First-principles data

SevenNet-l3i5 (machine-learned potential) run on BaZn2MgSi2O8 (P-3) finished: modulus of rigidity (Hill average) = 57.68 GPa, E_VRH = 147.3 GPa, C11 = 217.7 GPa, C12 = 92.27 GPa, C13 = 55.62 GPa, C33 = 165.6 GPa
PET-MAD-S 1.6 (machine-learned potential) run on TiNbCAs (P6_3mc) finished: modulus of rigidity (Hill average) = 117.6 GPa, E_VRH = 287.9 GPa, C11 = 300.6 GPa, C12 = 96.32 GPa, C13 = 116.3 GPa, C33 = 311.1 GPa
PET-MAD-S 1.6 (machine-learned potential) run on Y4Te5Se3 (Fmm2) finished: modulus of rigidity (Hill average) = 22.67 GPa, E_VRH = 60.78 GPa, highest zone-center phonon frequency of the computed cell = 171.7 1/cm, Voigt-Reuss-Hill Poisson ratio ν_VRH = 0.340, longitudinal sound speed in the polycrystalline material = 3.837 km s⁻¹, aggregate shear-wave velocity VS = 1.887 km s⁻¹
DFT-r2SCAN run on YScV2O8 (I-4) finished: modulus of rigidity (Hill average) = 61.06 GPa, E_VRH = 162.9 GPa, highest zone-center phonon frequency of the computed cell = 840.5 1/cm, excess enthalpy over a mechanical mixture of I41/a ScVO4 and I41/a YVO4 = 12.09 meV/atom, Voigt-Reuss-Hill Poisson ratio ν_VRH = 0.334, longitudinal sound speed in the polycrystalline material = 7.373 km s⁻¹
PET-OMat-S (machine-learned potential) run on Ba2LaAsO6 (Fm-3m) finished: modulus of rigidity (Hill average) = 59.31 GPa, E_VRH = 153.7 GPa, C11 = 230.7 GPa, C12 = 72.41 GPa, C44 = 48.82 GPa, Voigt-Reuss-Hill Poisson ratio ν_VRH = 0.295
GFN1-xTB (tight binding) run on Ir7Cu (Fm-3m) finished: modulus of rigidity (Hill average) = 93.40 GPa, E_VRH = 241.0 GPa, C11 = 289.2 GPa, C12 = 142.1 GPa, C44 = 109.6 GPa, Voigt-Reuss-Hill Poisson ratio ν_VRH = 0.290
DFT-r2SCAN run on InAlS2 (C2/c) finished: modulus of rigidity (Hill average) = 10.04 GPa, E_VRH = 26.18 GPa, Voigt-Reuss-Hill Poisson ratio ν_VRH = 0.303, longitudinal sound speed in the polycrystalline material = 3.209 km s⁻¹, aggregate shear-wave velocity VS = 1.706 km s⁻¹
MACE-MPA-0 (machine-learned potential) run on YCu6Sb (P4/mmm) (remark: doubtful: the cell is unstable against strain in DFT) finished: modulus of rigidity (Hill average) = 10.83 GPa, E_VRH = 31.24 GPa, C11 = 112.8 GPa, C12 = 75.53 GPa, C13 = 75.83 GPa, C33 = 127.1 GPa
SevenNet-0 (machine-learned potential) run on Pt4Pd3Si (I4/mmm) finished: modulus of rigidity (Hill average) = 26.31 GPa, E_VRH = 75.52 GPa, C11 = 214.7 GPa, C12 = 201.3 GPa, C13 = 176.6 GPa, C33 = 212.3 GPa
SevenNet-l3i5 (machine-learned potential) run on LaY3Sc4Sb4 (I4mm) finished: modulus of rigidity (Hill average) = 26.08 GPa, E_VRH = 69.46 GPa, highest zone-center phonon frequency of the computed cell = 232.7 1/cm, excess enthalpy over a mechanical mixture of P4/nmm YScSb and P4/nmm LaScSb = 9.166 meV/atom, Voigt-Reuss-Hill Poisson ratio ν_VRH = 0.332, longitudinal sound speed in the polycrystalline material = 4.317 km s⁻¹
PET-OMAD-S (machine-learned potential) run on Sc4PS3 (Pm-3m) finished: modulus of rigidity (Hill average) = 61.81 GPa, E_VRH = 155.2 GPa, highest zone-center phonon frequency of the computed cell = 361.8 1/cm, excess enthalpy over a mechanical mixture of Fm-3m ScS and Fm-3m ScP = -36.72 meV/atom, Voigt-Reuss-Hill Poisson ratio ν_VRH = 0.256, longitudinal sound speed in the polycrystalline material = 7.151 km s⁻¹
MACE-MPA-0 (machine-learned potential) run on MgSiAsP (I212121) finished: modulus of rigidity (Hill average) = 26.95 GPa, E_VRH = 72.29 GPa, Voigt-Reuss-Hill Poisson ratio ν_VRH = 0.341, longitudinal sound speed in the polycrystalline material = 6.187 km s⁻¹, aggregate shear-wave velocity VS = 3.037 km s⁻¹, θD from elastic constants = 359.7 K
PET-OMAD-S (machine-learned potential) run on SrCa2Zn (P4mm) finished: modulus of rigidity (Hill average) = 13.85 GPa, E_VRH = 34.01 GPa, C11 = 43.83 GPa, C12 = 7.87 GPa, C13 = 13.46 GPa, C33 = 31.12 GPa
PET-OMat-S (machine-learned potential) run on Hf2TaC3 (P-3m1) finished: modulus of rigidity (Hill average) = 185.4 GPa, E_VRH = 447.6 GPa, C11 = 494.4 GPa, C12 = 126.2 GPa, C13 = 145.3 GPa, C33 = 471.6 GPa
PET-OMat-S (machine-learned potential) run on Co3PtMn4 (Im-3m) finished: modulus of rigidity (Hill average) = 81.45 GPa, E_VRH = 216.0 GPa, C11 = 268.5 GPa, C12 = 176.4 GPa, C44 = 119.3 GPa, Voigt-Reuss-Hill Poisson ratio ν_VRH = 0.326
MACE-MPA-0 (machine-learned potential) run on BaSrAg2Ga2 (P-3m1) finished: modulus of rigidity (Hill average) = 15.42 GPa, E_VRH = 39.84 GPa, C11 = 62.96 GPa, C12 = 26.42 GPa, C13 = 25.22 GPa, C33 = 30.56 GPa
PET-OMat-S (machine-learned potential) run on CsKSe (R-3m) finished: modulus of rigidity (Hill average) = 6.32 GPa, E_VRH = 16.21 GPa, Voigt-Reuss-Hill Poisson ratio ν_VRH = 0.283, longitudinal sound speed in the polycrystalline material = 2.608 km s⁻¹, aggregate shear-wave velocity VS = 1.434 km s⁻¹, θD from elastic constants = 133.6 K
DFT-PBEsol run on K4Ca2Cd2BiSb3 (Fmm2) finished: modulus of rigidity (Hill average) = 12.73 GPa, E_VRH = 32.08 GPa, highest zone-center phonon frequency of the computed cell = 206.6 1/cm, excess enthalpy over a mechanical mixture of P-4m2 K2CaCdSb2 and P-4m2 K2CaCdBi2 = 0.898 meV/atom, Voigt-Reuss-Hill Poisson ratio ν_VRH = 0.260, longitudinal sound speed in the polycrystalline material = 3.051 km s⁻¹
HSE03 run on K3ZnF6 (P-1) finished: modulus of rigidity (Hill average) = 12.64 GPa, E_VRH = 33.82 GPa, Voigt-Reuss-Hill Poisson ratio ν_VRH = 0.338, longitudinal sound speed in the polycrystalline material = 4.195 km s⁻¹, aggregate shear-wave velocity VS = 2.076 km s⁻¹, θD from elastic constants = 270.9 K
PET-OMAD-S (machine-learned potential) run on tungsten monophosphide (WP) (P-6m2) finished: modulus of rigidity (Hill average) = 124.5 GPa, E_VRH = 319.2 GPa, C11 = 331.1 GPa, C12 = 138.6 GPa, C13 = 217.5 GPa, C33 = 481.9 GPa
PET-MAD-S 1.6 (machine-learned potential) run on Rb2LiAlH6 (P-3m1) finished: modulus of rigidity (Hill average) = 11.37 GPa, E_VRH = 28.06 GPa, C11 = 39.02 GPa, C12 = 11.44 GPa, C13 = -1.75 GPa, C33 = 65.39 GPa
PET-MAD-S 1.6 (machine-learned potential) run on RbSnH (P21/m) finished: modulus of rigidity (Hill average) = 8.78 GPa, E_VRH = 21.67 GPa, Voigt-Reuss-Hill Poisson ratio ν_VRH = 0.234, longitudinal sound speed in the polycrystalline material = 2.612 km s⁻¹, aggregate shear-wave velocity VS = 1.539 km s⁻¹, θD from elastic constants = 162.3 K
PET-OMAD-S (machine-learned potential) run on Rb3NaI8 (Cm) finished: modulus of rigidity (Hill average) = 1.88 GPa, E_VRH = 5.27 GPa, Voigt-Reuss-Hill Poisson ratio ν_VRH = 0.402, longitudinal sound speed in the polycrystalline material = 1.725 km s⁻¹, aggregate shear-wave velocity VS = 0.700 km s⁻¹, θD from elastic constants = 65.50 K
MACE-MPA-0 (machine-learned potential) run on La3InO (P4/mmm) finished: modulus of rigidity (Hill average) = 27.23 GPa, E_VRH = 70.39 GPa, C11 = 88.42 GPa, C12 = 30.99 GPa, C13 = 48.36 GPa, C33 = 77.11 GPa